Simulation summary

With PBEsol ΔSCF on r²SCAN geometries, we obtain for F_O in tetragonal SrTiO₃ (I4/mcm, No. 140) (charge +1, on the O site with 2 Ti at 1.96 Å and 4 Sr at 2.67 to 2.85 Å, atom: Ti with 5 O at 1.81 to 1.98 Å and 1 F at 2.11 Å, 2.1 Å from the defect) (remark: such values missed their lab check, which had only other elements) a core-level Ti 2p binding-energy shift (relative to the perfect crystal) of -0.03 eV.

With PBEsol ΔSCF on r²SCAN geometries, we obtain for a Ti atom (bonded to 5 N at 2.03 to 2.12 Å; 2.2 Å from the defect's centre; 2.1 Å into the electrode from the electrode's outer plane) at an N vacancy (4.2 Å into the electrode from the electrode's outer plane) in a stack of amorphous HfO₂ layer between (001)-oriented TiN electrodes (remark: atoms' shifts narrowly missed their lab check; one small model of the interface; the stack has a lower, rebuilt form) a core-level Ti 2p binding-energy shift (relative to the same atom without the defect) of -0.27 eV, an initial-state part of the Ti 2p shift (relative to the same atom without the defect) of -0.31 eV and a final-state (screening) part of the Ti 2p shift (relative to the same atom without the defect) of 0.04 eV.